Computed values

The complex formed by a H interstitial and interstitial O in corundum (Al2O3) was studied in HSE06 (remark: the host may rearrange around H_i–O_i(-3); shallow levels aren't counted), where its q_min (most negative stable charge) equals -3 e.
Within r2SCAN with HSE06 band edges, a missing Ca atom in niocalite (Ca7NbSi4O17F) (position 2a, x/a = 0, y/b = 0.12, z/c = 0) is found to have a (−/2−) CTL above the VBM of 2.17 eV and a (−/2−) CTL below the CBM of 3.42 eV.